Computed values

Compound & Symmetry & Case & Functional & Remark & Result \\
\hline
AgCuAl₂Se₄ & I-42m & electrons & HSE06+SOC & - & thermopower at 300 K for a doping level of 1e+18 cm⁻³ -268 μV K⁻¹; thermopower at 300 K for a doping level of 1e+19 cm⁻³ -102 μV K⁻¹; thermopower at 300 K for a doping level of 1e+20 cm⁻³ -27 μV K⁻¹ \\
CuAu-ordered Ga₂SbAs & P-4m2 & holes & r²SCAN+SOC & The undoped crystal's own electrons and holes change the coefficient by 10 μV/K or more up to 10¹⁹ per cm³ at 600 K and up to 10¹⁹ at 900 K, and the second set's often at heavier doping and lower temperature too. Those values, of which some even have their sign reversed, hang on the gap, and on giving electrons and holes the same relaxation time. r2SCAN usually makes a gap too narrow. HSE06 gives these bands a gap of 0.47 eV & thermopower at 300 K for a doping level of 1e+18 cm⁻³ 326 μV K⁻¹; thermopower at 300 K for a doping level of 1e+19 cm⁻³ 184 μV K⁻¹; thermopower at 300 K for a doping level of 1e+20 cm⁻³ 78 μV K⁻¹ \\
MgRuSn4 & I4/mcm & electrons & r²SCAN+SOC & The undoped crystal's own electrons and holes change the coefficient by 10 μV/K or more up to 10²¹ per cm³ at 300 K, up to 10²¹ at 600 K and up to 10²¹ at 900 K, and the second set's often at heavier doping and lower temperature too. Those values hang on the overlap, and on giving electrons and holes the same relaxation time. HSE06 gives these bands no gap & thermopower at 300 K for a doping level of 1e+18 cm⁻³ -1 μV K⁻¹; thermopower at 300 K for a doping level of 1e+19 cm⁻³ -2 μV K⁻¹; thermopower at 300 K for a doping level of 1e+20 cm⁻³ -6 μV K⁻¹; thermopower at 300 K for a doping level of 1e+21 cm⁻³ -26 μV K⁻¹ \\
Cs2KAl3F12 & R-3m & holes & HSE06+SOC & The holes are so heavy that they may hop rather than move in bands, which the calculation assumes & thermopower at 300 K for a doping level of 1e+18 cm⁻³ 871 μV K⁻¹; thermopower at 300 K for a doping level of 1e+19 cm⁻³ 673 μV K⁻¹; thermopower at 300 K for a doping level of 1e+20 cm⁻³ 474 μV K⁻¹; thermopower at 300 K for a doping level of 1e+21 cm⁻³ 275 μV K⁻¹ \\
BiMgO3 & Pnma & electrons & r²SCAN+SOC & The undoped crystal's own electrons and holes change the coefficient by 10 μV/K or more up to 10²¹ per cm³ at 300 K, up to 10²¹ at 600 K and up to 10²¹ at 900 K, and the second set's often at heavier doping and lower temperature too. Those values, of which some even have their sign reversed, hang on the overlap, and on giving electrons and holes the same relaxation time. r2SCAN can close a real gap. HSE06 gives these bands no gap & thermopower at 300 K for a doping level of 1e+18 cm⁻³ 1 μV K⁻¹; thermopower at 300 K for a doping level of 1e+19 cm⁻³ 0 μV K⁻¹; thermopower at 300 K for a doping level of 1e+20 cm⁻³ -6 μV K⁻¹; thermopower at 300 K for a doping level of 1e+21 cm⁻³ -41 μV K⁻¹ \\
Ag₂GaBSe₄ & I-4 & holes & HSE06+SOC & - & thermopower at 300 K for a doping level of 1e+18 cm⁻³ 541 μV K⁻¹; thermopower at 300 K for a doping level of 1e+19 cm⁻³ 352 μV K⁻¹; thermopower at 300 K for a doping level of 1e+20 cm⁻³ 206 μV K⁻¹; thermopower at 300 K for a doping level of 1e+21 cm⁻³ 89 μV K⁻¹ \\
Cu2HgGeTe2Se2 & C2 & electrons & r²SCAN+SOC & The undoped crystal's own electrons and holes change the coefficient by 10 μV/K or more up to 10¹⁹ per cm³ at 300 K, up to 10¹⁹ at 600 K and up to 10²⁰ at 900 K, and the second set's often at heavier doping and lower temperature too. Those values hang on the overlap, and on giving electrons and holes the same relaxation time. r2SCAN can close a real gap. HSE06 gives these bands a gap of 0.34 eV & thermopower at 300 K for a doping level of 1e+18 cm⁻³ -65 μV K⁻¹; thermopower at 300 K for a doping level of 1e+19 cm⁻³ -102 μV K⁻¹; thermopower at 300 K for a doping level of 1e+20 cm⁻³ -51 μV K⁻¹ \\
ErAl₃(BO₃)₄ & R32 & electrons & r²SCAN+SOC & - & thermopower at 300 K for a doping level of 1e+18 cm⁻³ -699 μV K⁻¹; thermopower at 300 K for a doping level of 1e+19 cm⁻³ -501 μV K⁻¹; thermopower at 300 K for a doping level of 1e+20 cm⁻³ -305 μV K⁻¹; thermopower at 300 K for a doping level of 1e+21 cm⁻³ -122 μV K⁻¹ \\
GeP2Se6 & R3 & holes & HSE06+SOC & - & thermopower at 300 K for a doping level of 1e+18 cm⁻³ 668 μV K⁻¹; thermopower at 300 K for a doping level of 1e+19 cm⁻³ 470 μV K⁻¹; thermopower at 300 K for a doping level of 1e+20 cm⁻³ 279 μV K⁻¹; thermopower at 300 K for a doping level of 1e+21 cm⁻³ 119 μV K⁻¹ \\
Sr₂NH & R-3m & holes & HSE06+SOC & The holes are so heavy that they may hop rather than move in bands, which the calculation assumes & thermopower at 300 K for a doping level of 1e+18 cm⁻³ 885 μV K⁻¹; thermopower at 300 K for a doping level of 1e+19 cm⁻³ 687 μV K⁻¹; thermopower at 300 K for a doping level of 1e+20 cm⁻³ 489 μV K⁻¹; thermopower at 300 K for a doping level of 1e+21 cm⁻³ 291 μV K⁻¹ \\
AlPS₄ & P222 & holes & HSE06+SOC & - & thermopower at 300 K for a doping level of 1e+18 cm⁻³ 564 μV K⁻¹; thermopower at 300 K for a doping level of 1e+19 cm⁻³ 368 μV K⁻¹; thermopower at 300 K for a doping level of 1e+20 cm⁻³ 183 μV K⁻¹; thermopower at 300 K for a doping level of 1e+21 cm⁻³ 54 μV K⁻¹ \\
Ti3Ni4Sb4 & I-42m & holes & r²SCAN+SOC & The undoped crystal's own electrons and holes change the coefficient by 10 μV/K or more up to 10¹⁸ per cm³ at 600 K and up to 10²⁰ at 900 K, and the second set's often at heavier doping and lower temperature too. Those values, of which some even have their sign reversed, hang on the gap, and on giving electrons and holes the same relaxation time. HSE06 gives these bands a gap of 0.81 eV & thermopower at 300 K for a doping level of 1e+18 cm⁻³ 612 μV K⁻¹; thermopower at 300 K for a doping level of 1e+19 cm⁻³ 415 μV K⁻¹; thermopower at 300 K for a doping level of 1e+20 cm⁻³ 227 μV K⁻¹; thermopower at 300 K for a doping level of 1e+21 cm⁻³ 108 μV K⁻¹ \\
SnH₅C₂PO₃ & Cc & holes & HSE06+SOC & - & thermopower at 300 K for a doping level of 1e+18 cm⁻³ 748 μV K⁻¹; thermopower at 300 K for a doping level of 1e+19 cm⁻³ 550 μV K⁻¹; thermopower at 300 K for a doping level of 1e+20 cm⁻³ 352 μV K⁻¹; thermopower at 300 K for a doping level of 1e+21 cm⁻³ 160 μV K⁻¹ \\
lapieite (CuNiSbS₃) & - & holes & HSE06+SOC & - & thermopower at 300 K for a doping level of 1e+18 cm⁻³ 577 μV K⁻¹; thermopower at 300 K for a doping level of 1e+19 cm⁻³ 380 μV K⁻¹; thermopower at 300 K for a doping level of 1e+20 cm⁻³ 193 μV K⁻¹; thermopower at 300 K for a doping level of 1e+21 cm⁻³ 74 μV K⁻¹ \\
Be2(BO3)F & R-3c & electrons & r²SCAN+SOC & - & thermopower at 300 K for a doping level of 1e+18 cm⁻³ -432 μV K⁻¹; thermopower at 300 K for a doping level of 1e+19 cm⁻³ -239 μV K⁻¹; thermopower at 300 K for a doping level of 1e+20 cm⁻³ -83 μV K⁻¹ \\
Sc2GeO5 & C2/c & electrons & HSE06+SOC & - & thermopower at 300 K for a doping level of 1e+18 cm⁻³ -433 μV K⁻¹; thermopower at 300 K for a doping level of 1e+19 cm⁻³ -243 μV K⁻¹; thermopower at 300 K for a doping level of 1e+20 cm⁻³ -96 μV K⁻¹; thermopower at 300 K for a doping level of 1e+21 cm⁻³ -15 μV K⁻¹ \\